## 2H-tungsten diselenide, tin-on-tungsten substitution (Sn_W)
DD-RSH-CAM results
transition level above valence band (0/-1): 0.57 eV
transition level below conduction band (0/-1): 0.94 eV
transition level above valence band (-1/-2): 1.09 eV
transition level below conduction band (-1/-2): 0.42 eV

## diamond cubic Si (Fd-3m), interstitial Ti, net spin 3 μB at charge +1 and 2 μB at charge 0
HISS results
remark: this level is far from its measurements; this method missed its lab check
transition level above valence band (+1/0): 1.40 eV
transition level below conduction band (+1/0): 0.02 eV
observed: Si (Fd-3m): defect level above the valence band 0.89 eV (for Ti, donor (0/+), interstitial), defect level below the conduction band 0.27 eV (for Ti, donor (0/+), interstitial)

## amorphous SiBCN with 8% H and one added In atom, energetically preferred site of each cell, arithmetic mean over cells
DD-PBE0 on r²SCAN geometries results
remark: not checked against measurements; the glass is a bond-switching model; the guest binds to a flaw of the glass in some cells; a charge between them is left out, as it didn't stay on the guest
transition level above valence band (+3/+1): 1.25 eV

## zinc-blende InAs (F-43m), Sn on As's site
hybrid DFT (HSE06) results
remark: spin-orbit coupling matters here, and is left out; a charge may not be stable; this method missed its lab check
transition level above valence band (+1/0): 0.08 eV
transition level below conduction band (+1/0): 0.34 eV
transition level above valence band (0/-1): 0.37 eV
transition level below conduction band (0/-1): 0.06 eV
observed: InAs (F-43m): defect level above the valence band 0.01 eV (for Sn, acceptor), defect level above the valence band 10 meV (for Sn, acceptor, As site)

## Sc_ad on free-standing ML h-BN
rev-vdW-DF2 results
remark: such values missed their lab check
transition level above valence band (+2/+1): -1.46 eV
transition level relative to the vacuum level (+2/+1): -7.43 eV
transition level above valence band (+1/0): 1.70 eV
transition level relative to the vacuum level (+1/0): -4.27 eV

## N substitutional at the S site of freestanding single-layer 1T-SnS2
rev-vdW-DF2 results
remark: the same atoms are lower as another defect; such values missed their lab check
transition level above valence band (+2/+1): -0.36 eV
transition level below conduction band (+2/+1): 1.84 eV
transition level relative to the vacuum level (+2/+1): -7.30 eV
transition level above valence band (+1/0): 0.19 eV
transition level below conduction band (+1/0): 1.29 eV
transition level relative to the vacuum level (+1/0): -6.75 eV

## cubic dysprosium oxide, phosphorus-on-dysprosium substitution (P_Dy), 8a site, CN = 6 (O), d_avg = 2.28 Å
r²SCAN with HSE06 band edges results
remark: the host's gap may be too narrow; 4f levels left out
transition level above valence band (+2/0): 3.24 eV
transition level below conduction band (+2/0): 2.21 eV

## Ni on S's site in free-standing monolayer 2H-MoS2
hybrid DFT (HSE06) results
remark: such values missed their lab check
transition level above valence band (+1/0): 0.51 eV
transition level below conduction band (+1/0): 1.71 eV
transition level relative to the vacuum level (+1/0): -5.86 eV
transition level above valence band (0/-1): 1.95 eV
transition level below conduction band (0/-1): 0.27 eV
transition level relative to the vacuum level (0/-1): -4.43 eV

## GaAl7N8 (Cm), Ni on Al's site, an ordered alloy, on the 2a site with 4 N neighbours at a mean 1.90 Å
DD-RSH-CAM results
remark: less sure for a partly filled d or f shell; this method missed its lab check
transition level above valence band (+1/0): 0.35 eV
transition level below conduction band (+1/0): 5.63 eV
transition level above valence band (0/-1): 2.20 eV
transition level below conduction band (0/-1): 3.79 eV

## Cu_Mo in free-standing monolayer 2H-MoSe2
rev-vdW-DF2 results
remark: such values missed their lab check
transition level above valence band (-1/-2): 1.73 eV
transition level below conduction band (-1/-2): -0.23 eV
transition level relative to the vacuum level (-1/-2): -3.81 eV

## zinc-blende silicon carbide, carbon divacancy (V_C–V_C), lowest-energy configuration for each charge state
DD-r²SCAN results
remark: not checked against measurements
transition level above valence band (+1/0): 1.98 eV
pressure coefficient of the transition level's height above the valence band (+1/0): 6 meV/GPa
pressure coefficient of the transition level's depth below the conduction band (+1/0): -7 meV/GPa

## Cs adatom defect in free-standing monolayer WS2 (2H phase)
r²SCAN+rVV10 + spin-orbit coupling results
remark: a shallow level, mostly set by the cell's size; depends on the cell's size; such values missed their lab check
transition level above valence band (+1/0): 1.35 eV
transition level below conduction band (+1/0): 0.36 eV
transition level relative to the vacuum level (+1/0): -4.37 eV

## monoclinic HfO2 (P21/c), interstitial Ru, net spin 1 μB at charge -1 and 0 μB at charge -2
hybrid DFT (HSE06) results
remark: one charge is never the lowest (negative U)
transition level above valence band (-1/-2): 4.75 eV
transition level below conduction band (-1/-2): 0.97 eV

## S substitutional at the Zr site of freestanding single-layer 1T-ZrS2
r²SCAN+rVV10 + spin-orbit coupling results
remark: one charge is never the lowest in HSE06 (negative U); such values missed their lab check
transition level above valence band (-1/-2): 1.43 eV
transition level below conduction band (-1/-2): 0.06 eV
transition level relative to the vacuum level (-1/-2): -5.33 eV

## β-silicon nitride, rhodium-on-silicon substitution (Rh_Si), lowest-energy configuration for each charge state
hybrid DFT (HSE06) results
remark: not checked against measurements
transition level above valence band (+1/0): 1.11 eV
pressure coefficient of the transition level's height above the valence band (+1/0): 3 meV/GPa
pressure coefficient of the transition level's depth below the conduction band (+1/0): 11 meV/GPa

## ordered AlSb0.5As0.5 (P-4m2), magnesium interstitial defect (Mg_i), atomically ordered alloy
DD-RSH-CAM results
remark: a lower state may be missing; spin-orbit coupling matters here, and is left out; a less sure level; may be too deep; a charge may not be stable; this method missed its lab check
transition level above valence band (+2/+1): 1.10 eV
transition level below conduction band (+2/+1): 0.34 eV
transition level above valence band (+1/0): 1.31 eV
transition level below conduction band (+1/0): 0.14 eV